Computed values

α-cristobalite SiO2(101) with 4.9 Q³ silanols/nm², O atom (in Cl2HMoOS; bonded to Mo) of the adsorbed product of the step O-MoOCl3* + H2S → O-MoOCl2(SH)* + HCl (earlier: MoOCl4 binds at O-H and loses Cl as HCl), coverage 0.61 per nm²
functional: PBEsol ΔSCF on r2SCAN+rVV10 geometries
remark: not checked against measurements; the product may have lower forms
O 1s binding energy shift relative to O bonded to Mo in gas-phase MoOCl4: -1.23 eV

amorphous InGaZnO4 (cooled at 270 K/ps), O atom (neighbours Ga at 1.86 Å (which has 4 O), Zn at 2.05 Å (4 O), In at 2.18 Å (6 O), In at 2.36 Å (6 O); 2.58 Å from the defect) at an O vacancy (charge 0; the missing O was bonded to 1 In, 2 Ga and 1 Zn; nearest metals In at 1.2 Å, Ga at 1.7 Å, Ga at 2.3 Å, Zn at 2.6 Å and In at 3.6 Å)
functional: LAK ΔSCF on r2SCAN geometries
remark: not checked against measurements; a learned potential made the glass
ΔBE(O 1s) relative to the O mean in the defect-free film: 0.48 eV

overlayer of Al2O3 on (001)-oriented GaAs terminated by gallium atoms, O atom (bonded to 3 Al at 1.78 to 1.87 Å; 6.0 Å into the amorphous Al2O3 from the interface) in a stack
functional: r2SCAN ΔSCF on HSE06 geometries
remark: atoms' shifts narrowly missed their lab check; one small model of the interface
O 1s XPS peak shift towards higher binding energy from the average position inside the amorphous Al2O3: 0.45 eV

bare, unpassivated (001) surface of the monoclinic polymorph of HfO2, O atom (in ClMoO2; bonded to Mo, and to Hf of the surface) of reacted MoO2Cl2 (split into ClMoO2 (on Hf and O) and Cl (on Hf)), coverage 0.95 per nm²
functional: r2SCAN ΔSCF on r2SCAN+rVV10 geometries
remark: not checked against measurements; the surface is metastable, as it has a lower form; other products may be lower
O 1s binding energy shift relative to O bonded to Mo in gas-phase MoO2Cl2: -2.12 eV
O 1s binding-energy shift excluding final-state relaxation, relative to O bound to Mo in gaseous MoO2Cl2: -0.87 eV
final-state effect on the O 1s core-electron binding energy shift from O bonded to Mo in gaseous MoO2Cl2: -1.25 eV

amorphous InGaZnO_x (In/Ga/Zn molar ratio 5/1/6), O atom (neighbours In at 2.20 Å (which has 5 O), In at 2.21 Å (5 O), In at 2.30 Å (5 O), In at 2.37 Å (5 O); 2.26 Å from the defect) at an O vacancy holding one H (charge +1; as H on metal; the missing O was bonded to 4 In; nearest metals In at 1.9 Å, In at 2.3 Å, In at 2.3 Å, In at 2.4 Å and In at 3.8 Å)
functional: HSE06 ΔSCF on r2SCAN geometries
remark: not checked against measurements; a learned potential made the glass; without the cell's charged background, about 0.2 eV higher per unit of positive charge
ΔBE(O 1s) relative to the O mean in the defect-free film: 0.27 eV

unpassivated silicon (100) in the p(2×2) tilted-dimer structure, O atom (in Cl2OW; bonded to W, and to Si of the surface) of reacted WOCl4 (split into Cl2OW (on Si) and 2 × Cl (on Si)), coverage 0.85 per nm²
functional: PBEsol ΔSCF on r2SCAN+rVV10 geometries
remark: not checked against measurements; other products may be lower; less sure, as electrons probably drifted into a level that the hole pulls down
O 1s binding energy shift relative to O bonded to W in gas-phase WOCl4: -2.14 eV

amorphous InGaZnO_x (In/Ga/Zn molar ratio 10/1/1), O atom (neighbours In at 2.09 Å (which has 5 O), In at 2.15 Å (5 O), In at 2.31 Å (5 O), In at 2.51 Å (5 O); 2.47 Å from the defect) at an O vacancy (charge +2; the missing O was bonded to 4 In; nearest metals In at 2.2 Å, In at 2.5 Å, In at 2.6 Å, In at 2.6 Å and In at 3.7 Å)
functional: HSE06 ΔSCF on r2SCAN geometries
remark: not checked against measurements; a learned potential made the glass; without the cell's charged background, about 0.2 eV higher per unit of positive charge
ΔBE(O 1s) relative to the O mean in the defect-free film: 0.55 eV

amorphous InGaZnO_x (In/Ga/Zn molar ratio 1/2/1), O atom (neighbours Ga at 1.87 Å (which has 4 O), Ga at 2.07 Å (5 O), Zn at 2.20 Å (5 O), In at 2.21 Å (5 O); 3.01 Å from the defect) at interstitial H (charge -1; as H on metal; nearest metals Zn at 1.6 Å, In at 2.2 Å, Ga at 2.2 Å, Ga at 3.3 Å and Zn at 3.6 Å)
functional: HSE06 ΔSCF on r2SCAN geometries
remark: not checked against measurements; a learned potential made the glass; usually not the lowest form at this charge; includes a lasting rearrangement of the glass; without the cell's charged background, about 0.2 eV higher per unit of positive charge
ΔBE(O 1s) relative to the O mean in the defect-free film: 0.05 eV

alpha-Al2O3 [R-3c], substitutional hafnium impurity at the aluminum site, charge +1, atom: O with 3 Al at 1.85 to 2.02 Å and 1 Hf at 1.97 Å, 2.0 Å from the defect
functional: PBEsol ΔSCF on r2SCAN geometries
remark: such values missed their lab check
O 1s XPS chemical shift relative to the defect-free host: 0.66 eV

amorphous Al2O3 on amorphous In3GaZn2O8, O atom (bonded to 1 Al at 1.74 Å, 1 Zn at 2.04 Å and 1 In at 2.12 Å; 2.7 Å from the defect's centre; 0.7 Å into the amorphous In3GaZn2O8 from the interface) at an O vacancy (charge +2; 2.8 Å into the amorphous In3GaZn2O8 from the interface) in a stack
functional: PBEsol ΔSCF on HSE06 geometries
remark: atoms' shifts narrowly missed their lab check; one small model of the interface; includes a wider rearrangement of the stack; atoms move off their sites
ΔEB(O 1s) referenced to the average line position inside the a-In3GaZn2O8 layer without the defect: 0.16 eV
initial-state contribution to the O 1s core-level shift relative to the mean line position inside defect-free amorphous In3GaZn2O8: -0.40 eV
final-state contribution to the O 1s core-level shift relative to the mean line inside defect-free amorphous In3GaZn2O8: 0.56 eV

bare cubic TaN(100), distorted, O atom (bonded to N, and to Ta of the surface) of intact adsorbed N2O, coverage 0.65 per nm²
functional: r2SCAN ΔSCF on r2SCAN+rVV10 geometries
remark: not checked against measurements; the thin slab distorts; the surface is metastable, as it has a lower form; the slab is probably too thin, so it may be 0.4 eV off; at best metastable, as a reacted form is lower
O 1s core-level shift (CLS) from O bound to N in gas-phase N2O after conversion to the vacuum scale by adding the adsorbate-free surface's work function: -7.72 eV
O 1s CLS in the initial-state approximation, relative to O bonded to N in gas-phase N2O, after addition of the adsorbate-free slab's work function: -2.66 eV
screening term in ΔEB(O 1s) relative to N-bound O in N2O(g), with the adsorbate-free work function φ added to the Fermi-referenced EB: -5.06 eV

monoclinic ZrO2 [P21/c], S on O's site, charge 0, on the O site with 3 Zr at 2.05 to 2.16 Å, atom: O with 3 Zr at 2.04 to 2.28 Å, 2.8 Å from the defect
functional: r2SCAN ΔSCF
remark: such values missed their lab check
O 1s binding energy shift with respect to the corresponding site in the pristine bulk: -0.27 eV
O 1s core-level shift with respect to the site-averaged pristine bulk value: -0.49 eV
initial-state term of ΔEB(O 1s) (defective minus perfect crystal, same site): -0.15 eV
ΔEB(O 1s) due to final-state effects (vs. the same site in the pristine host): -0.12 eV

β-Si3N4 [P63/m], C on N's site next to interstitial O, charge +1, on the N site with 3 Si at 1.73 Å, atom: O with 1 C at 1.24 Å and 1 Si at 1.62 Å, part of the defect
functional: r2SCAN ΔSCF
remark: such values missed their lab check
O 1s BE shift referenced to the oxygen-on-nitrogen defect with charge +1: -0.45 eV
O 1s initial-state CLS vs. O_N (q = +1): -0.35 eV
final-state relaxation contribution to the O 1s BE shift (reference: O on the N sublattice at charge +1): -0.10 eV

amorphous InGaZnO_x (In/Ga/Zn molar ratio 1/1/2), O atom (neighbours Zn at 1.88 Å (which has 4 O), Zn at 2.04 Å (4 O), In at 2.12 Å (6 O), Zn at 2.14 Å (5 O)), defect-free, quenched sample 6
functional: r2SCAN ΔSCF
remark: not checked against measurements; a learned potential made the glass
ΔBE(O 1s) relative to the O mean in the defect-free film: 0.03 eV

hafnium zirconium oxide HfZrO4 [Pc], complex formed by a substitutional silicon impurity at the hafnium site and a substitutional aluminum impurity at the zirconium site, polar orthorhombic phase, Hf and Zr in alternate (001) planes, charge -1, atom: O with 1 Si at 1.77 Å, 1 Zr at 2.10 Å and 1 Hf at 2.26 Å, 1.8 Å from the defect
functional: PBEsol ΔSCF on r2SCAN geometries
remark: such values missed their lab check
O 1s binding energy shift with respect to the corresponding site in the pristine bulk: -0.55 eV
O 1s core-level shift with respect to the site-averaged pristine bulk value: -0.33 eV

amorphous In-Ga oxide (In:Ga = 3:1), O atom (neighbours Ga at 1.91 Å (which has 4 O), Ga at 1.98 Å (4 O), In at 2.23 Å (5 O), In at 2.27 Å (5 O)), defect-free, quenched sample 1
functional: HSE06 ΔSCF on r2SCAN geometries
remark: not checked against measurements; a learned potential made the glass
ΔBE(O 1s) relative to the O mean in the defect-free film: 0.96 eV